First-principles data

DFT (r2SCAN) run on orthorhombic V4Mn3Ni in Pmmm finished: Im ε_inter at ħω = 0.5 eV = 57, Im ε_inter at ħω = 0.75 eV = 28, Im ε_inter at ħω = 1 eV = 21, Im ε_inter at ħω = 1.25 eV = 24, Im ε_inter at ħω = 1.5 eV = 24, Im ε_inter at ħω = 2 eV = 19
DFT (r2SCAN) run on HfZrCTe in P63mc finished: Im ε_inter at ħω = 3 eV = 9.3, Im ε_inter at ħω = 5 eV = 13
DFT (r2SCAN) run on orthorhombic Ir2PtZn4 in Cmmm finished: Im ε_inter at ħω = 3 eV = 12, Im ε_inter at ħω = 5 eV = 5.8
r2SCAN+rVV10 run on monoclinic Tl2Te2Se3 in C2/m finished: Im ε_inter at ħω = 3 eV = 12, Im ε_inter at ħω = 5 eV = 8.2
DFT (r2SCAN) run on tetragonal ScMg2Cu3 in P4/mmm finished: Im ε_inter at ħω = 3 eV = 7.7, Im ε_inter at ħω = 5 eV = 4.5
DFT (r2SCAN) run on tetragonal WRu3Ga2 in P4/mmm finished: Im ε_inter at ħω = 0.5 eV = 18, Im ε_inter at ħω = 0.75 eV = 18, Im ε_inter at ħω = 1 eV = 17, Im ε_inter at ħω = 1.25 eV = 22, Im ε_inter at ħω = 1.5 eV = 20, Im ε_inter at ħω = 2 eV = 25
r2SCAN+rVV10 run on tetragonal La4PS3 in I4/mmm finished: Im ε_inter at ħω = 3 eV = 3.6, Im ε_inter at ħω = 5 eV = 5.0
DFT (r2SCAN) run on orthorhombic Mg3Ir2P2 in Cmcm finished: Im ε_inter at ħω = 0.5 eV = 51, Im ε_inter at ħω = 0.75 eV = 33, Im ε_inter at ħω = 1 eV = 26, Im ε_inter at ħω = 1.25 eV = 25, Im ε_inter at ħω = 1.5 eV = 20, Im ε_inter at ħω = 2 eV = 12